DFT results

Calculations on gaseous In(NMe2)3⁺ (doublet, cation of: tris(dimethylamido)indium) with ωB97X-D3(BJ) yield a Hirshfeld charge on the In atom of 0.75 e, a least positive Hirshfeld charge on one dimethylamido ligand of -0.07 e, a most positive Hirshfeld charge on one dimethylamido ligand of 0.39 e, a Hirshfeld spin population on the In atom of 0.01, a lowest Hirshfeld spin population on one dimethylamido ligand of 0.01 and a highest Hirshfeld spin population on one dimethylamido ligand of 0.97. Calculations on an O vacancy near the interface of monoclinic HfO2(001) on amorphous SiO2 (0.2 Å into the monoclinic HfO2 from interface 1, at a site bonded to 2 Hf + 1 Si) with HSE (remark: one site in one model) yield a net spin moment (charge state 0) of 0.00 μB and a shortest distance across the vacancy, Si-Hf (charge state 0) of 3.00 Å. With harmonic transition-state theory on optB88-vdW//rev-vdW-DF2, we obtain for the reaction Al(EtCp)* → Al* + (EtCp)* on Al-terminated RuAl(100) (remark: the same calculation in rev-vdW-DF2 missed its lab check on barriers; DFT didn't follow the whole path) a log10 of the forward rate constant in s⁻¹ (200 °C) of 10.3, a log10 of the forward rate constant in s⁻¹ (300 °C) of 10.6, a log10 of the forward rate constant in s⁻¹ (400 °C) of 10.7, a log10 of the backward rate constant in s⁻¹ (300 °C, per site at unit coverages) of 6.8 and a log10 of the reaction probability per collision from the gas (300 °C) of 0.0. Calculations on an O atom (bonded to 3 In and 1 Zn; to 3 In without the defect; 2.49 Å from the defect) at an O vacancy holding one H (charge -1; as H on metal; the missing O was bonded to 3 In; nearest metals Ga at 1.6 Å, In at 2.1 Å, In at 2.1 Å, In at 2.2 Å and In at 3.9 Å) in a-In–Ga–Zn–O with cation ratio In:Ga:Zn = 10:1:1 with LAK on r2SCAN geometries (remark: such values missed their lab check; a learned potential made the glass; it may ionize in a larger cell; metals trap two of the electrons, and in HSE06 such forms are almost never as stable as charge +1; the sign means little, as η is near 1) yield a quadrupole coupling C_Q of ¹⁷O of 2.04 MHz. With r2SCAN+rVV10, we obtain for the reaction Ga-O + H2 → Ga-H + H-O of one molecule with one Ga-O bond in amorphous phase of InGaZnO4 (at one 2.13 Å bond picked for a low transition state, with the attacked Ga bonded to 5 O, and the leaving O to 2 Zn, 1 In and 1 Ga at angles of 93°, 121° and 129° to the bond, at the transition state) (remark: a learned potential made the glass; reducing the cations instead may be far more favourable) an imaginary wavenumber with the rest of the glass held still of 609 cm-1, a distance from the attacked Ga to the leaving O of 2.86 Å, a distance from the attacked Ga to the molecule's attacking H of 1.88 Å, a distance from the molecule's attacking H to the transferred H of 0.91 Å and a distance from the leaving O to the transferred H of 1.35 Å. Calculations on a Si dangling bond (backed by two Si and one Ge, a model of the Pb1 centre) near the interface of SiO2/Si0.75Ge0.25(001) strained to Si (1.0 Å into the Si0.75Ge0.25 from interface 1, total charge 0, reaction: Si-H → bare Si + H in a nearby bond) with r²SCAN (remark: one path at one site in one model; the same calculation in HSE06 missed its lab check) yield a forward barrier of 2.59 eV, a reverse barrier of 0.62 eV and a reaction energy (final less initial state) of 1.98 eV. Calculations on an isolated pair of neutral Li and I atoms (lowest electronic state found, head-on collision, by centre-of-mass energy) with scalar-relativistic CCSD(T) (remark: not checked against measurements) yield a distance of closest approach (at 1000 eV) of 0.3396 Å and a distance of closest approach (at 3000 eV) of 0.2061 Å. With ωB97M-V//ωB97X-D3(BJ), we obtain for gaseous BH(NEt2) (name: (diethylamido)hydridoboron) a B 2p share of the orbital emptied by vertical ionization of 65 %, a B 2s share of the orbital emptied by vertical ionization of 17 %, a H 1s share of the orbital emptied by vertical ionization of 5 %, a share of the orbital emptied by vertical ionization that lies outside the free atoms' occupied shells of 6 % and a root-mean-square radius of the orbital emptied by vertical ionization of 1.5 Å. With r2SCAN + Boltzmann transport with a constant mean free path, we obtain for Al8CaCu4 (space group I4/mmm, #139) (r2SCAN-optimized geometry) (remark: this method missed its lab check; the bands' parts of the mean Hall coefficient nearly cancel, so unequal scattering could change even its sign) an apparent carrier density from the size of the mean Hall coefficient at 295 K of 1.67 ×10²² cm⁻³ and a Hall mobility at 295 K per nm of mean free path of 1.99 cm²/(V s). Calculations on the gas-phase reaction V(NtBu)(NMe2)3 → V(NtBu)(NMe2)2 + NMe2 with r2SCAN-D4//PBE0-D3(BJ) (remark: not checked against measurements) yield a bond dissociation enthalpy at 298 K of 286.8 kJ/mol. Calculations on HfCl4 adsorbed on a full inhibitor layer of iodoethane (bound by EtI → C2H4* + I* + ½ H2; 2.5 per nm²), less one molecule per cell, on bare Ru(0001) surface (surface cell area 1.57 nm²) with rev-vdW-DF2//r2SCAN+rVV10 (remark: not checked against measurements) yield a molecular adsorption energy (negative if bound) of -2.29 eV. With PBEsol + Boltzmann transport with a constant mean free path, we obtain for B6Nb5 (space group Cmmm, #65) (DFT-r2SCAN optimised structure, a_0 < c_0 < b_0) (remark: the same calculation in r2SCAN missed its lab check) an ordinary weak-field Hall coefficient at 295 K (negative if electron-like) (field along a) of -4.82 ×10⁻¹⁰ m³/C, an ordinary weak-field Hall coefficient at 295 K (negative if electron-like) (field along b) of -2.61 ×10⁻¹⁰ m³/C, an ordinary weak-field Hall coefficient at 295 K (negative if electron-like) (field along c) of -1.02 ×10⁻¹⁰ m³/C and an ordinary weak-field Hall coefficient at 295 K (negative if electron-like) (averaged over directions) of -2.82 ×10⁻¹⁰ m³/C. With rev-vdW-DF2 on r2SCAN+rVV10 geometries, we obtain for one Al atom on free-standing monolayer 1T-PtS2 with one S vacancy in the upper face (remark: the same calculation in r2SCAN+rVV10 missed its lab check; a lower state that displaces an atom of the sheet isn't counted) a binding energy (at its deepest site, against the free atom, positive if bound) of 3.66 eV and an energy relative to an adatom on the pristine sheet (at its deepest site) of -1.94 eV. With r2SCAN+rVV10, we obtain for SiMe3(OH) adsorbed on bare cubic TaN(100), distorted (adsorbed as the whole molecule, 0.65 per square nanometre) (remark: the thin slab distorts; the surface is metastable, as it has a lower form; at best metastable, as a reacted form is lower in r2SCAN+rVV10) a deformation energy of the surface of 0.10 eV, a deformation energy of the adsorbate of 0.10 eV, an interaction energy of the deformed adsorbate and surface of -1.66 eV and a nonlocal dispersion term of the adsorption energy of -0.46 eV. With PBEsol ΔSCF on r2SCAN+rVV10 geometries, we obtain for an S atom (bonded to H and C, and to Mo of the surface) of intact adsorbed PhSH on (110) surface of molybdenum with a 2×1 superstructure of oxygen in threefold hollows at half-monolayer coverage (θ = 0.89 nm⁻²) (remark: not checked against measurements) a core-level S 2p3/2 binding-energy shift (relative to S bonded to H and C in gaseous PhSH, after adding the adsorbate-free surface's work function) of -0.41 eV. With HSE, we obtain for interstitial H next to interstitial H in rutile TiO2 (space group P42/mnm) (charge 0, spin 1, about C1 symmetry, nucleus: Ti with 6 O at 1.99 to 2.04 Å, 5.46 Å from the atom with the most spin) (remark: hardly checked against measurements for such a metal; the orbital term is left out, and may be large) an axial ⁴⁷Ti hyperfine coupling b (A∥ = a + 2b) of 6.57 MHz.